Simulation summary

alpha-Al2O3 (R-3c), C on Al's site next to Ca on Al's site, charge -1, spin 1/2, about C1 symmetry, nucleus: Ca with 6 O at 2.06 to 2.37 Å, part of the defect, 3.18 Å from the atom with the most spin by HSE06 (remark: the isotropic part lacks core polarization) => principal ⁴³Ca hyperfine value (smallest in size) -1.32 MHz, principal ⁴³Ca hyperfine value (middle in size) -1.34 MHz, principal ⁴³Ca hyperfine value (largest in size) -2.45 MHz